{"compound": "ordered W0.5Mo0.5S2", "space_group": "P-3m1", "system": "mobile holes (h⁺)", "method": "r2SCAN + spin-orbit coupling", "remark": "The undoped crystal's own electrons and holes change the coefficient by 10 μV/K or more up to 10¹⁸ per cm³ at 900 K, and the second set's often at heavier doping and lower temperature too. Those values hang on the gap, and on giving electrons and holes the same relaxation time. r2SCAN usually makes a gap too narrow. HSE06 gives these bands a gap of 1.33 eV", "thermopower at 600 K for a doping level of 1e+18 cm⁻³ [uV/K]": 533, "thermopower at 600 K for a doping level of 1e+19 cm⁻³ [uV/K]": 336, "thermopower at 600 K for a doping level of 1e+20 cm⁻³ [uV/K]": 154, "thermopower at 600 K for a doping level of 1e+21 cm⁻³ [uV/K]": 62}
{"compound": "ordered ZnTe0.75Se0.25", "space_group": "P-43m", "system": "mobile holes (h⁺)", "method": "HSE06 + spin-orbit coupling", "thermopower at 600 K for a doping level of 1e+18 cm⁻³ [uV/K]": 556, "thermopower at 600 K for a doping level of 1e+19 cm⁻³ [uV/K]": 359, "thermopower at 600 K for a doping level of 1e+20 cm⁻³ [uV/K]": 176, "thermopower at 600 K for a doping level of 1e+21 cm⁻³ [uV/K]": 61}
{"compound": "LiBF4", "space_group": "P3121", "system": "mobile holes (h⁺)", "method": "HSE06 + spin-orbit coupling", "remark": "The holes are so heavy that they may hop rather than move in bands, which the calculation assumes", "thermopower at 600 K for a doping level of 1e+18 cm⁻³ [uV/K]": 944, "thermopower at 600 K for a doping level of 1e+19 cm⁻³ [uV/K]": 746, "thermopower at 600 K for a doping level of 1e+20 cm⁻³ [uV/K]": 548, "thermopower at 600 K for a doping level of 1e+21 cm⁻³ [uV/K]": 350}
{"compound": "C7H5KOS", "space_group": "C2/c", "system": "electrons", "method": "r2SCAN + spin-orbit coupling", "thermopower at 600 K for a doping level of 1e+18 cm⁻³ [uV/K]": -667, "thermopower at 600 K for a doping level of 1e+19 cm⁻³ [uV/K]": -469, "thermopower at 600 K for a doping level of 1e+20 cm⁻³ [uV/K]": -275, "thermopower at 600 K for a doping level of 1e+21 cm⁻³ [uV/K]": -108}
{"compound": "hexagonal Na3Bi", "space_group": "P63/mmc", "system": "electrons", "method": "r2SCAN + spin-orbit coupling", "remark": "The undoped crystal's own electrons and holes change the coefficient by 10 μV/K or more up to 10¹⁸ per cm³ at 300 K, up to 10¹⁹ at 600 K and up to 10¹⁹ at 900 K, and the second set's often at heavier doping and lower temperature too. Those values hang on the gap, and on giving electrons and holes the same relaxation time. r2SCAN can close a real gap. HSE06 gives these bands a gap of 0.02 eV", "thermopower at 600 K for a doping level of 1e+18 cm⁻³ [uV/K]": -60, "thermopower at 600 K for a doping level of 1e+19 cm⁻³ [uV/K]": -84}
{"compound": "As2SO6", "space_group": "P21212", "system": "electron carriers", "method": "HSE06 + spin-orbit coupling", "thermopower at 600 K for a doping level of 1e+18 cm⁻³ [uV/K]": -755, "thermopower at 600 K for a doping level of 1e+19 cm⁻³ [uV/K]": -557, "thermopower at 600 K for a doping level of 1e+20 cm⁻³ [uV/K]": -361, "thermopower at 600 K for a doping level of 1e+21 cm⁻³ [uV/K]": -181}
{"compound": "BaAs2", "space_group": "Pc", "system": "electron carriers", "method": "HSE06 + spin-orbit coupling", "thermopower at 600 K for a doping level of 1e+18 cm⁻³ [uV/K]": -545, "thermopower at 600 K for a doping level of 1e+19 cm⁻³ [uV/K]": -351, "thermopower at 600 K for a doping level of 1e+20 cm⁻³ [uV/K]": -171, "thermopower at 600 K for a doping level of 1e+21 cm⁻³ [uV/K]": -86}
{"compound": "Mg3Al2N4", "space_group": "C2/c", "system": "holes", "method": "HSE06 + spin-orbit coupling", "thermopower at 600 K for a doping level of 1e+18 cm⁻³ [uV/K]": 736, "thermopower at 600 K for a doping level of 1e+19 cm⁻³ [uV/K]": 538, "thermopower at 600 K for a doping level of 1e+20 cm⁻³ [uV/K]": 341, "thermopower at 600 K for a doping level of 1e+21 cm⁻³ [uV/K]": 153}
{"compound": "AuK5P2", "space_group": "P63/mmc", "system": "mobile holes (h⁺)", "method": "r2SCAN + spin-orbit coupling", "remark": "The undoped crystal's own electrons and holes change the coefficient by 10 μV/K or more up to 10¹⁸ per cm³ at 600 K and up to 10¹⁹ at 900 K, and the second set's often at heavier doping and lower temperature too. Those values, of which some even have their sign reversed, hang on the gap, and on giving electrons and holes the same relaxation time. r2SCAN usually makes a gap too narrow. HSE06 gives these bands a gap of 1.23 eV", "thermopower at 600 K for a doping level of 1e+18 cm⁻³ [uV/K]": 763, "thermopower at 600 K for a doping level of 1e+19 cm⁻³ [uV/K]": 587, "thermopower at 600 K for a doping level of 1e+20 cm⁻³ [uV/K]": 388, "thermopower at 600 K for a doping level of 1e+21 cm⁻³ [uV/K]": 185}
{"compound": "GaZnAsS", "space_group": "R3m", "system": "mobile holes (h⁺)", "method": "HSE06 + spin-orbit coupling", "thermopower at 600 K for a doping level of 1e+18 cm⁻³ [uV/K]": 504, "thermopower at 600 K for a doping level of 1e+19 cm⁻³ [uV/K]": 313, "thermopower at 600 K for a doping level of 1e+20 cm⁻³ [uV/K]": 161, "thermopower at 600 K for a doping level of 1e+21 cm⁻³ [uV/K]": 64}
{"compound": "BaAl2P4O14", "space_group": "P-1", "system": "electron carriers", "method": "r2SCAN + spin-orbit coupling", "thermopower at 600 K for a doping level of 1e+18 cm⁻³ [uV/K]": -529, "thermopower at 600 K for a doping level of 1e+19 cm⁻³ [uV/K]": -332, "thermopower at 600 K for a doping level of 1e+20 cm⁻³ [uV/K]": -151, "thermopower at 600 K for a doping level of 1e+21 cm⁻³ [uV/K]": -31}
{"compound": "KBrF6", "space_group": "R-3m", "system": "mobile holes (h⁺)", "method": "HSE06 + spin-orbit coupling", "thermopower at 600 K for a doping level of 1e+18 cm⁻³ [uV/K]": 784, "thermopower at 600 K for a doping level of 1e+19 cm⁻³ [uV/K]": 585, "thermopower at 600 K for a doping level of 1e+20 cm⁻³ [uV/K]": 387, "thermopower at 600 K for a doping level of 1e+21 cm⁻³ [uV/K]": 195}
{"compound": "Ca(SCN)2·2H2O", "space_group": "Pnma", "system": "electron carriers", "method": "r2SCAN + spin-orbit coupling", "thermopower at 600 K for a doping level of 1e+18 cm⁻³ [uV/K]": -755, "thermopower at 600 K for a doping level of 1e+19 cm⁻³ [uV/K]": -557, "thermopower at 600 K for a doping level of 1e+20 cm⁻³ [uV/K]": -360, "thermopower at 600 K for a doping level of 1e+21 cm⁻³ [uV/K]": -173}
{"compound": "CsNa2Be6B5O15", "space_group": "C2", "system": "mobile holes (h⁺)", "method": "HSE06 + spin-orbit coupling", "remark": "The holes are so heavy that they may hop rather than move in bands, which the calculation assumes", "thermopower at 600 K for a doping level of 1e+18 cm⁻³ [uV/K]": 812, "thermopower at 600 K for a doping level of 1e+19 cm⁻³ [uV/K]": 613, "thermopower at 600 K for a doping level of 1e+20 cm⁻³ [uV/K]": 415, "thermopower at 600 K for a doping level of 1e+21 cm⁻³ [uV/K]": 220}
{"compound": "Zn2SiO5", "space_group": "Imm2", "system": "mobile holes (h⁺)", "method": "HSE06 + spin-orbit coupling", "remark": "The holes are so heavy that they may hop rather than move in bands, which the calculation assumes", "thermopower at 600 K for a doping level of 1e+18 cm⁻³ [uV/K]": 792, "thermopower at 600 K for a doping level of 1e+19 cm⁻³ [uV/K]": 594, "thermopower at 600 K for a doping level of 1e+20 cm⁻³ [uV/K]": 395, "thermopower at 600 K for a doping level of 1e+21 cm⁻³ [uV/K]": 190}
{"compound": "C10H26IKN2O6", "space_group": "P-1", "system": "electron carriers", "method": "r2SCAN + spin-orbit coupling", "thermopower at 600 K for a doping level of 1e+18 cm⁻³ [uV/K]": -756, "thermopower at 600 K for a doping level of 1e+19 cm⁻³ [uV/K]": -558, "thermopower at 600 K for a doping level of 1e+20 cm⁻³ [uV/K]": -360, "thermopower at 600 K for a doping level of 1e+21 cm⁻³ [uV/K]": -165}
{"compound": "AgSc(SO4)2", "space_group": "C2/m", "system": "holes", "method": "HSE06 + spin-orbit coupling", "thermopower at 600 K for a doping level of 1e+18 cm⁻³ [uV/K]": 778, "thermopower at 600 K for a doping level of 1e+19 cm⁻³ [uV/K]": 579, "thermopower at 600 K for a doping level of 1e+20 cm⁻³ [uV/K]": 380, "thermopower at 600 K for a doping level of 1e+21 cm⁻³ [uV/K]": 179}
{"compound": "Bi2S3", "space_group": "R-3c", "system": "mobile holes (h⁺)", "method": "r2SCAN + spin-orbit coupling", "remark": "The undoped crystal's own electrons and holes change the coefficient by 10 μV/K or more up to 10¹⁸ per cm³ at 600 K and up to 10¹⁹ at 900 K, and the second set's often at heavier doping and lower temperature too. Those values hang on the gap, and on giving electrons and holes the same relaxation time. r2SCAN usually makes a gap too narrow. HSE06 gives these bands a gap of 0.86 eV", "thermopower at 600 K for a doping level of 1e+18 cm⁻³ [uV/K]": 486, "thermopower at 600 K for a doping level of 1e+19 cm⁻³ [uV/K]": 304, "thermopower at 600 K for a doping level of 1e+20 cm⁻³ [uV/K]": 123, "thermopower at 600 K for a doping level of 1e+21 cm⁻³ [uV/K]": 46}
{"compound": "ordered Mg0.25Cd0.75O", "space_group": "P-43m", "system": "mobile holes (h⁺)", "method": "HSE06 + spin-orbit coupling", "thermopower at 600 K for a doping level of 1e+18 cm⁻³ [uV/K]": 860, "thermopower at 600 K for a doping level of 1e+19 cm⁻³ [uV/K]": 661, "thermopower at 600 K for a doping level of 1e+20 cm⁻³ [uV/K]": 463, "thermopower at 600 K for a doping level of 1e+21 cm⁻³ [uV/K]": 264}
{"compound": "ordered AuSe0.5S0.5", "space_group": "Cm", "system": "electron carriers", "method": "HSE06 + spin-orbit coupling", "thermopower at 600 K for a doping level of 1e+18 cm⁻³ [uV/K]": -490, "thermopower at 600 K for a doping level of 1e+19 cm⁻³ [uV/K]": -334, "thermopower at 600 K for a doping level of 1e+20 cm⁻³ [uV/K]": -156, "thermopower at 600 K for a doping level of 1e+21 cm⁻³ [uV/K]": -43}
{"compound": "AuLaBa2O6", "space_group": "Fm-3m", "system": "mobile holes (h⁺)", "method": "r2SCAN + spin-orbit coupling", "thermopower at 600 K for a doping level of 1e+18 cm⁻³ [uV/K]": 788, "thermopower at 600 K for a doping level of 1e+19 cm⁻³ [uV/K]": 590, "thermopower at 600 K for a doping level of 1e+20 cm⁻³ [uV/K]": 392, "thermopower at 600 K for a doping level of 1e+21 cm⁻³ [uV/K]": 197}
{"compound": "NiKIO6", "space_group": "P312", "system": "mobile holes (h⁺)", "method": "r2SCAN + spin-orbit coupling", "remark": "The holes are so heavy that they may hop rather than move in bands, which the calculation assumes", "thermopower at 600 K for a doping level of 1e+18 cm⁻³ [uV/K]": 798, "thermopower at 600 K for a doping level of 1e+19 cm⁻³ [uV/K]": 600, "thermopower at 600 K for a doping level of 1e+20 cm⁻³ [uV/K]": 402, "thermopower at 600 K for a doping level of 1e+21 cm⁻³ [uV/K]": 206}
{"compound": "pseudobrookite-type TiGa2O5", "system": "electron carriers", "method": "r2SCAN + spin-orbit coupling", "thermopower at 600 K for a doping level of 1e+18 cm⁻³ [uV/K]": -670, "thermopower at 600 K for a doping level of 1e+19 cm⁻³ [uV/K]": -472, "thermopower at 600 K for a doping level of 1e+20 cm⁻³ [uV/K]": -280, "thermopower at 600 K for a doping level of 1e+21 cm⁻³ [uV/K]": -128}
{"compound": "calcium ferrite-type Al2CaO4", "system": "electron carriers", "method": "r2SCAN + spin-orbit coupling", "thermopower at 600 K for a doping level of 1e+18 cm⁻³ [uV/K]": -600, "thermopower at 600 K for a doping level of 1e+19 cm⁻³ [uV/K]": -402, "thermopower at 600 K for a doping level of 1e+20 cm⁻³ [uV/K]": -213, "thermopower at 600 K for a doping level of 1e+21 cm⁻³ [uV/K]": -73}